calcium borohydride diammoniate (Pbcn), (001) surface, H-terminated, with H and N beneath, from the bulk band edges by HSE06 => IP 6.95 eV
GaAlO3 (R32), (0001) surface, Ga-terminated, with 3 O beneath, from the bulk band edges by r2SCAN => IP 6.96 eV
actinium chloride (P6_3/m), (10-10) surface, Cl-terminated, with Cl and Ac beneath, from the bulk band edges by r2SCAN+rVV10 => IP 8.15 eV
ZnGaAlTe4 (I-4), (110) surface, ending in half a plane of GaTe2 over Te, from the bulk band edges by HSE06 => IP 6.07 eV
strontium orthoplumbate (Pbam), (010) surface, Sr-terminated, with O beneath, from the bulk band edges by HSE06 => IP 5.11 eV
SrMoAsO6 (P312), (10-10) surface, As-terminated, with 2 O beneath, from the bulk band edges by r2SCAN+U => IP 5.71 eV
Ba4PtO6 (R-3c), (10-11) surface, Ba-terminated, with O beneath, from the bulk band edges by r2SCAN => IP 3.38 eV
CuIn3P2Te2 (P-4m2), (114) surface, ending in CuIn3P2Te2 over CuIn3P2Te2, from the bulk band edges by r2SCAN+rVV10 => IP 4.77 eV